DFT results

We ran vdW-DF2 on the hafnium titanium carbide Hf2TiC3 in P-3m1, no. 164 and found that its DOS near E_F (about ±0.2 eV) is 0.146 states/eV per atom.
When Ga2Cu intermetallic in P-3m1, no. 164 is calculated with DFT-LDA, the DOS near E_F (about ±0.2 eV) is 0.266 states/eV per atom and the ⟨v_F⟩ is 10.93 10⁵ m/s.